Task: estimate the r²SCAN+rVV10 result for a free-standing (111) film of 6 cation layers cut from monoclinic (P21/c) ZrO2 (bare, doped with 2 Y for Zr and 1 O vacancy per 49 Å² cell, dopants in the middle layers) (remark: not checked against measurements).
Answer: energy of solution of cubic bixbyite Y2O3 with formation of monoclinic ZrO2 0.678 eV per Y and magnitude of the dopant-induced change in the vacuum potential step across the slab 0.24 eV